Relaxed structures from a DFT study of interstitial B at the coincidence interface of tetragonal MoSi2(110) with TiN(001)

They can include metastable forms and reference structures, such as a clean host or a free molecule. Learned potentials proposed many of the starting structures, and made any amorphous part.

A slab (BMo36N48Si72Ti48), relaxed in r2SCAN with the first 42 atoms held:
205
Lattice="9.0347 0 0 -2.2909 11.755 0 0 0 33.37" pbc="T T F"
N 0.235 2.967 12.846
N 6.382 5.885 12.843
N 3.549 8.816 12.843
N 0.661 11.734 12.846
Ti 1.741 4.432 12.917
N 0.354 5.9 12.868
N 3.402 5.889 12.88
Ti 1.939 7.334 12.92
Ti -1.043 7.367 12.92
N 0.542 8.801 12.868
N 6.528 8.812 12.88
Ti -0.845 10.269 12.917
Ti 4.832 4.366 12.992
Ti 7.868 4.489 12.969
Ti 2.062 10.212 12.969
Ti 5.098 10.335 12.992
Ti 4.453 1.366 13.128
Ti 7.769 1.58 13.128
N 3.169 2.985 13.073
N 6.285 2.974 13.062
N -2.274 11.716 13.073
N 3.646 11.727 13.062
Ti 4.965 7.35 13.192
Ti 1.593 1.473 13.319
Si 2.808 0.728 15.532
Si 0.379 2.218 15.532
Mo 2.753 3.388 15.46
Mo 7.155 3.435 15.546
Si 0.463 4.778 15.491
Si 2.681 6.053 15.543
Si 7.25 8.648 15.543
Si 0.433 9.923 15.491
Mo -1.858 11.313 15.46
Mo 2.775 11.266 15.546
Si 4.943 4.86 15.604
Si 7.207 6.079 15.554
Si 2.724 8.622 15.554
Si 4.988 9.841 15.604
Si 7.232 0.849 15.675
Si 4.99 2.097 15.675
Mo 0.448 7.35 15.706
Mo 4.965 7.35 15.801
B 5.147 10.316 5.329
N 1.592 1.481 6.518
N 1.777 4.409 6.541
N 7.795 4.407 6.535
N -1.054 7.345 6.522
N 1.955 7.345 6.518
N 4.958 7.328 6.521
Ti 5.971 0.039 6.633
N 4.605 1.482 6.556
N 7.617 1.495 6.595
N 4.789 4.407 6.556
Ti 3.478 8.764 6.631
Ti 6.617 8.797 6.603
N -0.862 10.297 6.566
N 2.118 10.29 6.556
Ti 3.001 -0.001 6.719
Ti 0.063 0.07 6.67
Ti 3.179 2.931 6.732
Ti 0.171 2.951 6.718
Ti 6.212 2.953 6.739
Ti 0.366 5.879 6.688
Ti 3.381 5.865 6.698
Ti 6.366 5.864 6.693
Ti 0.547 8.841 6.693
N 5.148 10.299 6.709
N 0.006 0.016 8.72
N 3.004 0.001 8.704
N 6.017 0.009 8.727
Ti 1.604 1.488 8.712
N 0.176 2.94 8.707
N 3.19 2.939 8.733
N 6.207 2.942 8.74
Ti 1.784 4.412 8.738
Ti 7.803 4.415 8.718
N 0.358 5.878 8.667
N 3.38 5.881 8.687
N 6.372 5.876 8.679
Ti 1.948 7.334 8.717
Ti -1.064 7.354 8.714
Ti 4.982 7.375 8.662
N 0.542 8.826 8.667
N 3.541 8.813 8.667
N 6.56 8.82 8.675
Ti -0.913 10.274 8.736
Ti 2.163 10.31 8.718
Ti 5.14 10.292 8.671
Ti 7.593 1.445 8.758
Ti 4.618 1.477 8.76
Ti 4.776 4.4 8.752
Ti 3.005 0.029 10.811
Ti 0.179 2.911 10.817
Ti 3.175 2.911 10.839
Ti 0.354 5.876 10.778
Ti 3.425 5.911 10.82
Ti 6.375 5.893 10.813
N 1.955 7.345 10.834
N -1.061 7.36 10.83
N 4.965 7.351 10.832
Ti 0.539 8.827 10.784
Ti 3.558 8.811 10.821
Ti 6.504 8.791 10.843
Ti 0.015 0.034 10.863
Ti 5.995 0.01 10.917
N 1.589 1.469 10.877
N 4.608 1.476 10.932
N 7.616 1.467 10.935
Ti 6.224 2.933 10.877
N 1.788 4.414 10.854
N 4.791 4.394 10.891
N 7.801 4.409 10.866
N -0.892 10.287 10.852
N 2.13 10.29 10.863
N 5.139 10.305 10.879
Si 6.106 0.144 17.83
Si 1.581 0.163 17.771
Mo 3.84 1.458 17.797
Mo 8.381 1.486 17.798
Si 1.605 2.782 17.77
Si 6.115 2.801 17.83
Si -0.692 4.095 17.78
Si 3.816 4.073 17.779
Mo 1.577 5.36 17.829
Si -0.675 6.698 17.824
Si 1.571 8.001 17.824
Mo -0.682 9.339 17.829
Si 1.587 10.604 17.78
Si 6.114 10.627 17.78
Mo 6.101 5.362 17.86
Si 3.818 6.699 17.871
Si 6.112 8 17.87
Mo 3.829 9.338 17.86
Si 2.73 0.82 20.084
Si 7.254 0.829 20.085
Si 0.456 2.124 20.084
Si 4.966 2.116 20.085
Mo 2.716 3.421 20.071
Mo 7.239 3.422 20.08
Si 0.461 4.738 20.078
Si 4.975 4.74 20.084
Si 2.692 6.032 20.095
Si 7.217 6.039 20.095
Mo 0.447 7.35 20.09
Mo 4.965 7.35 20.102
Si 2.713 8.661 20.095
Si 7.238 8.668 20.094
Si 0.434 9.961 20.079
Si 4.954 9.959 20.084
Mo -1.822 11.279 20.072
Mo 2.691 11.278 20.08
Si 1.589 0.162 22.346
Si 6.106 0.162 22.347
Mo 3.85 1.472 22.34
Mo 8.37 1.472 22.34
Si 1.597 2.782 22.346
Si 6.114 2.782 22.347
Si -0.682 4.079 22.348
Si 3.834 4.077 22.346
Mo 1.58 5.388 22.343
Mo 6.098 5.387 22.344
Mo -0.685 9.311 22.343
Mo 3.831 9.312 22.344
Si 1.577 10.62 22.349
Si 6.095 10.621 22.346
Si -0.673 6.7 22.353
Si 3.844 6.699 22.355
Si 1.567 7.999 22.353
Si 6.085 7.999 22.355
Si 2.74 0.828 24.631
Si 7.258 0.828 24.631
Si 0.445 2.116 24.631
Si 4.962 2.115 24.631
Mo 2.715 3.431 24.588
Mo 7.233 3.43 24.589
Si 0.47 4.746 24.633
Si 4.987 4.745 24.632
Si 2.692 6.033 24.633
Si 7.21 6.033 24.632
Mo 0.447 7.349 24.591
Mo 4.964 7.349 24.591
Si 2.719 8.665 24.632
Si 7.237 8.665 24.633
Si 0.424 9.953 24.633
Si 4.942 9.953 24.632
Mo -1.821 11.268 24.588
Mo 2.696 11.268 24.589
Mo 3.851 1.472 26.781
Mo 8.368 1.471 26.781
Mo 1.581 5.389 26.784
Mo 6.098 5.389 26.783
Mo -0.688 9.309 26.784
Mo 3.83 9.309 26.783
Si 1.565 0.155 26.866
Si 6.082 0.155 26.866
Si 1.62 2.788 26.866
Si 6.137 2.788 26.866
Si -0.706 4.072 26.867
Si 3.812 4.072 26.867
Si -0.65 6.707 26.868
Si 3.868 6.707 26.868
Si 1.543 7.992 26.868
Si 6.061 7.991 26.868
Si 1.599 10.626 26.867
Si 6.117 10.626 26.867

A slab (BMo36N48Si72Ti48), relaxed in r2SCAN with the first 42 atoms held:
205
Lattice="9.0347 0 0 -2.2909 11.755 0 0 0 33.37" pbc="T T F"
N 0.235 2.967 12.846
N 6.382 5.885 12.843
N 3.549 8.816 12.843
N 0.661 11.734 12.846
Ti 1.741 4.432 12.917
N 0.354 5.9 12.868
N 3.402 5.889 12.88
Ti 1.939 7.334 12.92
Ti -1.043 7.367 12.92
N 0.542 8.801 12.868
N 6.528 8.812 12.88
Ti -0.845 10.269 12.917
Ti 4.832 4.366 12.992
Ti 7.868 4.489 12.969
Ti 2.062 10.212 12.969
Ti 5.098 10.335 12.992
Ti 4.453 1.366 13.128
Ti 7.769 1.58 13.128
N 3.169 2.985 13.073
N 6.285 2.974 13.062
N -2.274 11.716 13.073
N 3.646 11.727 13.062
Ti 4.965 7.35 13.192
Ti 1.593 1.473 13.319
Si 2.808 0.728 15.532
Si 0.379 2.218 15.532
Mo 2.753 3.388 15.46
Mo 7.155 3.435 15.546
Si 0.463 4.778 15.491
Si 2.681 6.053 15.543
Si 7.25 8.648 15.543
Si 0.433 9.923 15.491
Mo -1.858 11.313 15.46
Mo 2.775 11.266 15.546
Si 4.943 4.86 15.604
Si 7.207 6.079 15.554
Si 2.724 8.622 15.554
Si 4.988 9.841 15.604
Si 7.232 0.849 15.675
Si 4.99 2.097 15.675
Mo 0.448 7.35 15.706
Mo 4.965 7.35 15.801
B 4.965 7.35 5.274
N 1.593 1.473 6.531
N 1.777 4.399 6.529
N 7.8 4.399 6.527
N 1.94 7.347 6.549
N -1.044 7.354 6.549
N -0.881 10.302 6.529
N 2.131 10.302 6.527
N 4.609 1.474 6.569
N 7.612 1.471 6.569
N 4.782 4.386 6.572
Ti 3.297 5.808 6.642
Ti 6.441 5.836 6.611
N 4.965 7.351 6.645
Ti 3.49 8.865 6.611
Ti 6.633 8.893 6.642
N 5.148 10.315 6.572
Ti 2.998 0.006 6.715
Ti 6.037 0.024 6.739
Ti 9.022 0.021 6.735
Ti 0.188 2.94 6.715
Ti 3.199 2.925 6.735
Ti 6.185 2.922 6.738
Ti 0.366 5.889 6.693
Ti 0.53 8.812 6.693
Ti 4.965 7.35 8.615
N 3.007 0.007 8.706
N 6.024 0.01 8.74
N 9.03 0.008 8.734
Ti 1.593 1.473 8.712
N 0.179 2.939 8.706
N 3.192 2.938 8.734
N 6.197 2.936 8.74
Ti 1.775 4.4 8.739
Ti 4.801 4.429 8.736
Ti 7.79 4.398 8.715
N 0.361 5.881 8.668
N 3.368 5.872 8.672
N 6.383 5.877 8.666
Ti -1.079 7.344 8.715
Ti 1.975 7.357 8.715
N 0.535 8.82 8.667
N 3.547 8.824 8.666
N 6.562 8.829 8.672
Ti -0.879 10.301 8.739
Ti 2.141 10.303 8.715
Ti 5.129 10.272 8.736
Ti 4.604 1.467 8.77
Ti 7.618 1.479 8.77
Ti 0.004 0.026 10.847
Ti 2.999 0.032 10.813
Ti 0.188 2.914 10.813
Ti 3.182 2.919 10.847
Ti 0.352 5.876 10.78
Ti 3.419 5.906 10.83
Ti 6.372 5.892 10.834
N 1.955 7.343 10.835
N -1.059 7.358 10.835
N 4.965 7.351 10.82
Ti 0.543 8.825 10.78
Ti 3.559 8.809 10.834
Ti 6.511 8.795 10.831
Ti 5.998 0.01 10.877
N 1.593 1.473 10.882
N 4.605 1.479 10.939
N 7.616 1.467 10.939
Ti 6.223 2.936 10.877
N 1.791 4.417 10.85
N 4.791 4.396 10.889
N 7.798 4.413 10.857
N -0.895 10.284 10.85
N 2.132 10.287 10.857
N 5.14 10.305 10.889
Si 6.107 0.144 17.829
Si 1.583 0.163 17.77
Mo 3.841 1.459 17.798
Mo 8.382 1.486 17.798
Si 1.606 2.782 17.77
Si 6.116 2.801 17.829
Si -0.691 4.095 17.78
Si 3.817 4.072 17.779
Mo 1.578 5.361 17.828
Si -0.674 6.699 17.824
Si 1.572 8.001 17.824
Mo -0.68 9.339 17.828
Si 1.588 10.605 17.78
Si 6.115 10.627 17.779
Mo 6.103 5.362 17.86
Si 3.819 6.699 17.871
Si 6.113 8.001 17.87
Mo 3.83 9.338 17.86
Si 2.732 0.82 20.084
Si 7.256 0.829 20.085
Si 0.458 2.124 20.084
Si 4.968 2.115 20.085
Mo 2.719 3.421 20.071
Mo 7.241 3.422 20.08
Si 0.463 4.738 20.079
Si 4.978 4.74 20.083
Si 2.694 6.031 20.095
Si 7.219 6.038 20.095
Mo 0.45 7.349 20.09
Mo 4.967 7.349 20.102
Si 2.715 8.661 20.095
Si 7.24 8.668 20.095
Si 0.436 9.961 20.079
Si 4.957 9.959 20.083
Mo -1.819 11.278 20.071
Mo 2.693 11.277 20.08
Si 1.592 0.162 22.346
Si 6.11 0.161 22.346
Mo 3.853 1.472 22.34
Mo 8.373 1.471 22.34
Si 1.6 2.781 22.346
Si 6.117 2.782 22.346
Si -0.679 4.079 22.348
Si 3.837 4.077 22.346
Mo 1.583 5.388 22.343
Mo 6.101 5.387 22.344
Mo -0.682 9.311 22.343
Mo 3.835 9.311 22.344
Si 1.58 10.62 22.348
Si 6.098 10.621 22.346
Si -0.669 6.7 22.353
Si 3.847 6.699 22.355
Si 1.57 7.999 22.353
Si 6.089 7.999 22.355
Si 2.744 0.828 24.631
Si 7.262 0.828 24.631
Si 0.449 2.115 24.63
Si 4.966 2.115 24.631
Mo 2.719 3.43 24.588
Mo 7.237 3.43 24.589
Si 0.474 4.745 24.633
Si 4.991 4.745 24.632
Si 2.696 6.033 24.633
Si 7.213 6.033 24.632
Mo 0.451 7.349 24.591
Mo 4.968 7.349 24.591
Si 2.723 8.665 24.632
Si 7.241 8.665 24.634
Si 0.428 9.953 24.633
Si 4.946 9.953 24.632
Mo -1.817 11.268 24.588
Mo 2.7 11.268 24.589
Mo 3.855 1.472 26.781
Mo 8.373 1.471 26.781
Mo 1.586 5.389 26.784
Mo 6.103 5.389 26.783
Mo -0.683 9.309 26.784
Mo 3.834 9.309 26.783
Si 1.569 0.155 26.866
Si 6.086 0.155 26.866
Si 1.624 2.788 26.866
Si 6.142 2.788 26.866
Si -0.701 4.072 26.867
Si 3.816 4.072 26.867
Si -0.645 6.706 26.868
Si 3.872 6.707 26.868
Si 1.548 7.991 26.868
Si 6.065 7.991 26.868
Si 1.604 10.626 26.867
Si 6.121 10.626 26.867
